HSE06 on r2SCAN+rVV10 geometries gives a 5-layer stack of WS2 in AbA BcB AbA CaC AbA stacking (sites lettered from the bottom, anions in capitals) (remark: not checked against measurements) a vacuum-aligned VBM at Γ (upper-side vacuum) of -5.515 eV, a layer-resolved VBM weight (layer 1, numbered bottom to top) of 9 %, a layer-resolved VBM weight (layer 2, numbered bottom to top) of 36 %, a layer-resolved VBM weight (layer 3, numbered bottom to top) of 36 %, a layer-resolved VBM weight (layer 4, numbered bottom to top) of 16 % and a layer-resolved VBM weight (layer 5, numbered bottom to top) of 3 %.
r2SCAN on PBEsol geometries predicts that H_i at the pure screw dislocation, b = (1/2)⟨111⟩, in Mo in Im-3m, No. 229 (b = 1/2⟨111⟩, line direction ⟨111⟩, defect spacing of 8.1 Å along the line) (remark: this method missed its lab check in other metals) has a binding energy to the dislocation (positive = attractive) of 0.44 eV.
CCSD(T)//ωB97X-D3(BJ) gives gaseous Ta(NH2)2 (name: diamidotantalum) (remark: not checked against measurements; spin-contaminated) a vertical first electron affinity of 0.17 eV.
harmonic transition-state theory on r2SCAN+rVV10//rev-vdW-DF2 gives the dissociation of SiHOC(CF3)(CHC(CF3)(O))* into hfac* and SiH* on the Ru(0001) surface (hfac: hexafluoroacetylacetonate) (remark: the same calculation in rev-vdW-DF2 missed its lab check on barriers) a 200 °C forward rate constant, log10(k/s⁻¹) of 8.9, a 300 °C forward rate constant, log10(k/s⁻¹) of 9.6, a 400 °C forward rate constant, log10(k/s⁻¹) of 10.1 and a log10 of the reverse reaction rate per site in s⁻¹ at unit coverages and 300 °C of 7.9.
r2SCAN+rVV10 predicts that a C atom (bonded to H and 2 C; C-C 1.35 to 1.49 Å; one of 2 alike) of gaseous cyclopentadiene (CpH) (free gas-phase molecule) has a r(C-H) of 1.08 Å.
r2SCAN on r2SCAN+rVV10 geometries predicts that a surface In atom (bonded to 5 O, and to N of the adsorbate; 0.7 Å below the adsorbate-free surface's top heavy atom; one of 2 alike) beside the adsorbed product of the step SiMe3(NMe2) → SiMe3* + NMe2* on clean In2O3(111) (bixbyite, space group Ia-3) (coverage = 0.56/nm2) (remark: the product may have lower forms) has a Bader charge on In in the ground state of 1.88 e, an In Bader charge (core-hole state, incl. hole charge) of 2.27 e and a spread of initial-state In 3d5/2 binding-energy shifts over like sites (maximum minus minimum) of 0.27 eV.
r2SCAN+rVV10 gives the etch step H2O2(g) → H2O (near the surface, with no covalent bond to it) + O (on a further Si and its neighbour Si), with the surface's Si-Si parted (the first reaction of H2O2 near the Si-Si dimer bond of (*Si)2(*SiH)SiH; biaxially strained by +2%) on Si(100)-2×1 with the dangling bond of every dimer atom saturated by one H (in-plane cell area of 1.23 nm²) (remark: its k-points omit Γ, so the gap may be too wide) a calculated pre-reaction bandgap of the thin slab with surface states of 1.65 eV, a calculated HOMO–LUMO gap of the thin slab at the transition state, including surface states of 1.03 eV and a calculated gap between the highest occupied and lowest unoccupied levels of the thin slab with adsorbed products, including surface states of 1.77 eV.
PBE0-D3(BJ)//ωB97X-D3(BJ) predicts that the gas-phase dissociative electron attachment e⁻ + AlHPh → AlPh + H⁻ (remark: not checked against measurements) has an Eth (thermochemical, 0 K) of 1.42 eV.
r²SCAN gives an O atom (bonded to 4 Ga at 1.85 to 2.15 Å) in amorphous Ga2O3 (defect-free, quenched sample 2) (remark: such values missed their lab check; a learned potential made the glass) a nuclear quadrupole coupling constant C_Q of ¹⁷O of -1.82 MHz and an asymmetry parameter η of the electric field gradient tensor of 0.28.
ωB97M-V//ωB97X-D3(BJ) gives gas-phase dissociative attachment (e + Ti(SiH3)Cl3 → SiH3 + TiCl3⁻) (remark: not checked against measurements; unsure, as CCSD(T) disagrees) an Eth (thermochemical, 0 K) of -0.58 eV.
scalar-relativistic PBE0 predicts that an isolated pair of neutral Ni and Xe atoms (lowest electronic state found, relative to the separate atoms) (remark: not checked against measurements) has an energy relative to the separated atoms at R = 1.3 Å of 39.33 eV, an energy relative to the separated atoms at R = 1.4 Å of 25.18 eV, an energy relative to the separated atoms at R = 1.5 Å of 16.06 eV, an energy relative to the separated atoms at R = 1.6 Å of 10.15 eV, an energy relative to the separated atoms at R = 1.8 Å of 3.955 eV and an energy relative to the separated atoms at R = 2 Å of 1.626 eV.
rev-vdW-DF2 predicts that COOH adsorbed on Ni/Si-terminated NiSi(111) (remark: this method missed its lab check) has a formation energy w.r.t. H2O(g) + CH4(g) + H2(g) of 1.04 eV.
r2SCAN+rVV10//rev-vdW-DF2 predicts that the loss of one H atom from adsorbed CH2CC to the Al/Sc-terminated Al3Sc(111) surface, leaving CHCC* and H* (remark: the same calculation in rev-vdW-DF2 missed its lab check) has a forward barrier Ea,fwd, referenced to the adsorbed reactant of 0.51 eV.
r²SCAN predicts that an In atom (neighbours O at 2.14, 2.14, 2.16, 2.18 and 2.24 Å; nearest metal Zn at 3.08 Å; 2.29 Å from the defect) at an O vacancy (charge +1; the missing O was bonded to 2 In, 1 Ga and 1 Zn; nearest metals Ga at 1.9 Å, Zn at 2.0 Å, In at 2.2 Å, In at 2.3 Å and Ga at 3.7 Å) in a-InGaZnO4 (cooling rate 270 K/ps) (remark: a learned potential made the glass; it may ionize in a larger cell; this form is never the stable one in HSE06) has a local s spin magnetization inside the PAW sphere of 0.028 electrons, a p spin population ρp inside the atom's PAW sphere of 0.008 electrons and a d-orbital spin population in the atom's PAW sphere of 0.003 electrons.
PBEsol predicts that the Mo vacancy on Al/Mo-terminated A15 Mo3Al(100) (ideal bulk truncation, energetically most favorable termination) (remark: the same calculation in r2SCAN missed its lab check on pure metals' adatoms; a lower path may exist; this ideal face wouldn't be stable in equilibrium) has a barrier height for defect migration along the faster of two perpendicular surface axes of 1.49 eV, an activation energy of diffusion, formation plus migration (along the faster of two perpendicular surface axes, stoichiometric crystal at 300 °C) of 2.58 eV, an Em (slower of two perpendicular surface axes) of 2.94 eV and an activation energy of diffusion, formation plus migration (along the slower of two perpendicular surface axes, stoichiometric crystal at 300 °C) of 4.02 eV.
ωB97M-V//PBE0-D3(BJ) gives the gas-phase reaction AlH2(SiH3) → AlH2 + SiH3 (remark: not checked against measurements) a bond strength as the dissociation enthalpy at T = 298 K of 296.7 kJ/mol, a Gibbs free energy of reaction at 298 K and 1 bar of 258 kJ/mol, a Gibbs free energy of reaction at 500 K and 1 bar of 232 kJ/mol and a Gibbs free energy of reaction at 700 K and 1 bar of 206 kJ/mol.
transition-state theory on CCSD(T)//PBE0-D3(BJ) gives the gas-phase reaction SiMe3Cl + NH3 → SiMe2Cl(NH2) + CH4 (remark: not checked against measurements; the barrier from the reactants' complex may be much higher) a lg(k′/s⁻¹) at 200 °C and 100 Pa coreactant partial pressure, pseudo-first-order of -23.5, a lg(k′/s⁻¹) at 300 °C and 100 Pa coreactant partial pressure, pseudo-first-order of -19.0 and a lg(k′/s⁻¹) at 400 °C and 100 Pa coreactant partial pressure, pseudo-first-order of -15.7.
ωB97X-D3(BJ) gives the transition state of the gas-phase protolysis MoH2Cp2 + HCOOH → MoH2(HCOO)Cp + CpH (S = 1 pathway) a Mo-C distance (breaking bond) of 2.37 Å, a Mo–C Mayer BO (bond being broken) of 0.89, a H-O distance (breaking bond) of 1.22 Å, a H–O Mayer BO (bond being broken) of 0.47, a distance between the Mo and O atoms of the bond being made of 2.14 Å and a MBO(Mo···O) for the bond being formed of 0.34.
r2SCAN molecular dynamics gives a recoiling O atom in HfO2 (monoclinic baddeleyite structure, axes a < b < c, β = 99°, bonded to 4 Hf, 192-atom cell at 0 K, kicked about 3° off [-100], 43° from pointing at a bonded neighbour, on a line that passes 1.2 Å from the O atom 2.2 Å ahead, one trajectory after a recoil of 20.6 eV) (remark: may be off, as a trajectory didn't conserve energy well) a distance of the primary knock-on atom (PKA) from its initial position at 2.88 fs of 0.45 Å, a distance of the primary knock-on atom (PKA) from its initial position at 3.62 fs of 0.56 Å, a distance of the primary knock-on atom (PKA) from its initial position at 5.99 fs of 0.89 Å, a distance of the primary knock-on atom (PKA) from its initial position at 8.77 fs of 1.21 Å, a distance of the primary knock-on atom (PKA) from its initial position at 13.15 fs of 1.60 Å and a distance of the primary knock-on atom (PKA) from its initial position at 19.08 fs of 2.04 Å.
PBE0-D3(BJ) predicts that gaseous [VEt4]2 (remark: a ground state's spin is unsure; a species has a lower, rearranged form) has a shortest V-C bond length (center to ligand) of 2.011 Å, a longest V-C bond length, centre to ligand of 2.024 Å, an IAO atomic charge at the V center of 1.28 e, a Q_Bader of the central V of 1.69 e and a distance between the two central atoms of 4.804 Å.
ωB97X-D3(BJ) predicts that gaseous FeCp(CO)2⁻ (singlet, anion of: dicarbonyl(cyclopentadienyl)iron) has a ZPE of 2.755 eV.
r2SCAN with HSE06 band edges gives K incorporated on the Ga sublattice (K(Ga)) in GaN a highest thermodynamically stable charge state of 1 e and a lowest stable charge state of -2 e.
r2SCAN+rVV10 predicts that the reaction NH3(g) → NH2* + H* (dissociative adsorption; NH2 goes to the Si atom and H to the C atom) at an atom of a step's edge and the lower terrace's nearest (bare Si and bare C) on stepped (000-1) surface of 4H-SiC (bilayer step height), all other surface sites capped by H (surface supercell of 2.62 nm²) has an interatomic distance of the newly created N-Si bond in the reaction product of 1.72 Å and an interatomic distance of the newly created H-C bond in the reaction product of 1.10 Å.
r2SCAN-D4//PBE0-D3(BJ) gives the gas-phase reaction Si(allyl)(OMe)3 → Si(OMe)3 + allyl (remark: not checked against measurements) a bond strength as the dissociation enthalpy at T = 298 K of 297.3 kJ/mol.